In experiments on BaN6 (P21/m), the formation enthalpy is -5.3 kcal/mol. We ran HSE06 hybrid DFT on BaN6 (space group C2/m, No. 12) and found that its enthalpy of formation is 0.0 eV per atom.
When As2Cd2Cs (space group I4/mmm, No. 139) is calculated with DFT (PBEsol), the enthalpy of formation is -0.3 eV per atom.
We ran r2SCAN meta-GGA on CaGeN2 (space group Pna21, No. 33) and found that its enthalpy of formation is -0.8 eV per atom.
When F4K3Tl (space group Pm-3m, No. 221) is calculated with DFT-LDA, the enthalpy of formation is -2.6 eV per atom.
When BaMg2Ge2O7 (space group Cmcm) is calculated with r2SCAN meta-GGA, the enthalpy of formation is -2.5 eV per atom.
We ran r2SCAN meta-GGA on Sr2PdH4 (space group Pnma) and found that its enthalpy of formation is -0.6 eV per atom.
We ran r2SCAN meta-GGA on AsNb2Si (space group P63/mmc, No. 194) and found that its enthalpy of formation is -0.5 eV per atom.
When As2Cu2F2Sr3 (space group R-3m, No. 166) is calculated with r2SCAN meta-GGA, the enthalpy of formation is -2.0 eV per atom.